Task: estimate the r²SCAN+rVV10 result for DySCl [Pmmn].
Answer: self-trapping energy E_ST of a hole 0.07 eV and separation between the STH level and the top of the valence band 0.86 eV

Q: What does r²SCAN+rVV10 give for brucite Mg(OH)2 [P-3m1]?
A: The self-trapping energy E_ST of a hole is 0.86 eV and the separation between the STH level and the top of the valence band is 2.87 eV.

Q: What does r²SCAN+rVV10 give for GaCl2F [Immm]?
A: The self-trapping energy E_ST of a hole is 0.92 eV, the separation between the STH level and the top of the valence band is 2.37 eV and the self-trapped hole (STH) migration energy is 0.06 eV.

Q: What does r²SCAN give for rhombohedral LiPaO3 [R-3c]?
A: The self-trapping energy E_ST of a hole is 0.35 eV and the separation between the STH level and the top of the valence band is 1.33 eV.

Q: What does r²SCAN give for triclinic Ba10(O2)(PO4)6 [P-1]?
A: The self-trapping energy E_ST of a hole is 1.48 eV, the separation between the STH level and the top of the valence band is 2.93 eV and the O-centered hole polaron level depth is 2.93 eV.

Q: What does r²SCAN give for Ca4Al6O13 [I-43m]?
A: The self-trapping energy E_ST of a hole is 1.03 eV, the separation between the STH level and the top of the valence band is 2.13 eV and the O-centered hole polaron level depth is 2.13 eV.

Q: What does r²SCAN give for triclinic Li2La6Y2Si6O24(O2) [P-1]?
A: The self-trapping energy E_ST of a hole is 1.31 eV and the separation between the STH level and the top of the valence band is 2.69 eV.

Q: What does r²SCAN give for CrVO4-type indium vanadate?
A: The self-trapping energy E_ST of a hole is 0.34 eV and the separation between the STH level and the top of the valence band is 1.20 eV.